Computed values

RPBE predicts that Sn at the fcc Ir Σ5 (210)[001] symmetric tilt GB (one solute atom per 0.83 nm²) (remark: only its sign in r2SCAN was checked against measurements; the fracture surfaces are metastable) has a Δ(2γ_int) per solute atom in the Rice-Wang model, solute at its most stable site on either fracture surface (negative = embrittling) of -2.00 eV.
B2GP-PLYP-D3(BJ)//ωB97X-D3(BJ) predicts that gaseous CFBr (name: bromofluoromethylene) has a vertical IE of 10.47 eV and an adiabatic IE of 9.70 eV.
rev-vdW-DF2 gives a parallel heterobilayer of SnS₂ on HfS₂ with AbC AbC stacking (sites lettered from the bottom, anions in capitals, strained to a common lattice) (remark: not checked against measurements) an electrostatic potential difference (vacuum above minus vacuum below) of -54.0 mV, an interlayer shear frequency ω_S in the rigid-layer model of 18.0 1/cm and a LB mode frequency (rigid-layer approximation) of 33.0 1/cm.
r2SCAN+rVV10 gives monoclinic ZrO₂ (P21/c) alloyed with Mg and Mo at 3.12% and 3.12% of the metal sites, respectively (stress-free, one quasi-random Zr30MgMoO64 cell) an effective coordination number (ECN) of O of 3.4 and a mean bond length around O of 2.130 Å.
RPBE//rev-vdW-DF2 predicts that the bond scission of adsorbed CH₃CH₂CHC that gives CH₃CHCHC* and H* on rhodium (111) (remark: not checked against measurements) has a ΔE_rxn (species adsorbed separately) of 0.26 eV.
r²SCAN gives a C–Si defect pair (CO–SiHf) in ordered Hf₀.₅Zr₀.₅O₂ (Pc, No. 7) (polar orthorhombic phase, Hf and Zr in alternate (001) planes, charge -2, on the O site with 2 Hf at 2.13 to 2.25 Å and 2 Zr at 2.13 to 2.26 Å) a Zr Bader charge (one atom, 2.8 Å from the defect center) of 2.52 e, a Hf Bader charge (one atom, 2.8 Å from the defect center) of 2.54 e, an O Bader charge (one atom, 3.0 Å from the defect center) of -1.29 e, an O Bader charge (one atom, 3.1 Å from the defect center) of -1.31 e, an O Bader charge (one atom, 3.2 Å from the defect center) of -1.36 e and an O Bader charge (one atom, 3.4 Å from the defect center) of -1.35 e.
r2SCAN+rVV10 predicts that isolated Mo atom on a suspended pristine 1T-PtSe₂ monolayer (at the transition state for passing through) (remark: the spin state depends on the k-mesh) has a Hirshfeld spin moment of Mo of 3.75 μB and a total spin moment M_tot of 6 μB.
r2SCAN+rVV10 gives a surface Si atom (bonded to 4 O; 2.4 Å below the surface's top heavy atom; one of 4 alike) of low-cristobalite SiO₂(101) with surface fluorine at an areal density of 4.9 nm⁻² a minimum bond distance r_min(Si–O) of 1.61 Å and a largest bond length d(Si–O) of 1.62 Å.
PBEsol predicts that Cu Σ5 (001) twist GB (fcc) with Ag (one solute atom per 0.64 nm²) (remark: the same calculation in r2SCAN missed its lab check) has an energy change on moving the solute from a substitutional site in bulk Cu to the most stable segregation site of -0.51 eV.
r2SCAN+rVV10 gives OH adsorbed on TiN(111), with a full layer of O in the places of the next N, and H on one O in three (coverage 1.08 per nm², intact) (remark: an idealized termination; at best metastable, as a reacted form is lower in r2SCAN+rVV10; a bond of the surface opens) a slab deformation energy of 2.64 eV, an adsorbate deformation energy of 0.01 eV, an adsorbate-slab interaction energy, excluding deformation energies of -5.69 eV, a nonlocal vdW term of the adsorption energy of 0.03 eV, a change in zero-point energy upon adsorption of 0.11 eV and a maximum harmonic frequency of the adsorbate of 3851 1/cm.
rev-vdW-DF2 gives adsorbed OH on bare Ti(0001) (coverage 0.84 per nm², intact) (remark: the same calculation in r2SCAN+rVV10 missed its lab check; the program warned about an electronic state; at best metastable, as a reacted form is lower in r2SCAN+rVV10) an adsorption energy (negative if bound) of -5.87 eV.
ωB97X-D3(BJ) gives gaseous Hf(OH)4⁺ (doublet, cation of: tetrahydroxohafnium) a Hirshfeld charge on Hf of 1.13 e, a minimum Hirshfeld fragment charge q(OH) of one hydroxo ligand of -0.12 e, a highest net Hirshfeld charge of any hydroxido ligand of 0.06 e, a Hirshfeld spin on Hf of -0.02, a minimum Hirshfeld spin population on an OH ligand of 0.00 and a maximum integrated Hirshfeld spin density on one hydroxyl ligand of 0.51.
harmonic transition-state theory on RPBE//rev-vdW-DF2 gives CH₃NH(a) → CH₃N(a) + H(a) on Al₃Sc(111)-Al/Sc a log10 of the forward rate constant in s⁻¹ at 200 °C of 4.7, a log10 of the forward rate constant in s⁻¹ at 300 °C of 6.2, a log10 of the forward rate constant in s⁻¹ at 400 °C of 7.2 and a log10(k_rev/s⁻¹) at 300 °C, per site at unit coverages of 1.1.
detailed balance with unit sticking on rev-vdW-DF2 gives O2 adsorbed on Co/Si-terminated CoSi2(110) (remark: this method missed its lab check on binding energies) a log10(k_d/s⁻¹) for desorption at 200 °C of -15.9, a log10(k_d/s⁻¹) for desorption at 300 °C of -10.3 and a log10(k_d/s⁻¹) for desorption at 400 °C of -6.4.
PBEsol + transition-state theory with r2SCAN vibrations gives AlPd (P2₁3, No. 198) (stoichiometric crystal) (remark: the same calculation in r2SCAN missed its lab check on diffusion in compounds) an Arrhenius activation energy of the Pd net-transport diffusion coefficient (not the tracer one) at 300 °C of 3.68 eV, a lg D of Pd at 100 °C, mass-transport diffusivity rather than tracer diffusivity, D in cm² s⁻¹ of -49.8, a lg D of Pd at 300 °C, mass-transport diffusivity rather than tracer diffusivity, D in cm² s⁻¹ of -32.5 and a lg D of Pd at 400 °C, mass-transport diffusivity rather than tracer diffusivity, D in cm² s⁻¹ of -27.7.
HSE06 on r2SCAN+rVV10 geometries gives wurtzite ZnO (stress-free, space group P63mc) (remark: not checked against measurements; the wurtzite cell's phonons weren't tested) a computed band gap of 2.6 eV.
HISS predicts that a V_O + NH complex near the a-SiO₂/a-InGaZnO₄ interface (1.2 Å into the amorphous InGaZnO4 from interface 2) (remark: one site in one model; shallow levels aren't counted; the passivant doesn't stay bonded at the defect) has a stable charge state q at E_F = E_V (amorphous InGaZnO₄) of 2 e and a stable charge state at the CBM of amorphous InGaZnO₄ of 0.00 e.
r2SCAN-D4//ωB97X-D3(BJ) predicts that the gas-phase dissociative ionization e⁻ + AsHMe → AsH + CH3⁺ + 2 e⁻ (remark: not checked against measurements) has a thermodynamic threshold (T = 0 K) of 12.52 eV.
r2SCAN+rVV10 predicts that one Ga atom on free-standing monolayer 1T-HfS2 with two S vacancies, one in each face and as close as they can be (where it lands) (remark: this method missed its lab check) has an atom–sheet distance, measured from the sheet's mid-plane of 2.38 Å.
r2SCAN+rVV10 predicts that 8L MoS₂ (AbA BcB CaC AbA BcB CaC AbA BcB stacking) (sites lettered from the bottom, anions in capitals) (remark: not checked against measurements) has a V_8 − V_7 (mean electrostatic potential at each layer's atoms, layers numbered from the bottom) of -63.3 mV and an interlayer charge transfer (electrons moving from layer 7 up to layer 8) of 1.81 ×10¹² cm⁻².
PBE0-D3(BJ) gives the gas-phase reaction Ti(OMe)4(NCMe) → Ti(OMe)4 + MeCN (NCMe: acetonitrile) (remark: a ligand is only loosely held) an initial-state Ti-N bond length for the ligand that is lost of 4.017 Å, a total bond order to the leaving ligand (Wiberg-Mayer analysis) of 0.00, a net charge on the dissociating ligand in the undissociated reactant from Bader analysis of -0.01 e and an electronic dissociation energy to unrelaxed fragments of 33 kJ/mol.
optB88-vdW//rev-vdW-DF2 predicts that the elementary step *Al(N(CH₃)₂)2Cl → *Al(N(CH₃)₂)2 + *Cl over the Al-terminated RuAl (100) facet (remark: the same calculation in rev-vdW-DF2 missed its lab check) has an energy barrier for the surface reaction from the adsorbed initial state of 0.71 eV and a transition-state energy referenced to the vapour-phase reactant of -2.55 eV.
harmonic transition-state theory on RPBE//rev-vdW-DF2 gives the fragmentation of adsorbed AlH(CH₃)I into AlHI and CH₃ adspecies on Al-terminated Al₃Ti(110) a log10 of the forward rate constant in s⁻¹ at 200 °C of 7.6, a log10 of the forward rate constant in s⁻¹ at 300 °C of 8.3, a log10 of the forward rate constant in s⁻¹ at 400 °C of 8.9, a log10(k_rev/s⁻¹) at 300 °C, per site at unit coverages of 11.0 and a log10 of the fraction of gas-phase collisions with the surface that lead to reaction at 300 °C of 0.0.
rev-vdW-DF2 predicts that outward diffusion of O at the Si-terminated C54-TiSi2(111) surface (axes a < b < c, the most weakly bound atom of an adsorbed layer of 10.3 O atoms/nm² (7 per cell), with the others left on the surface, from its most stable site 2.15 to 4.3 Å deep to that up to 2.15 Å deep) (remark: not checked against measurements; the clean surface is partly reconstructed) has an overall electronic energy barrier (w/o ZPVE) of 0.26 eV.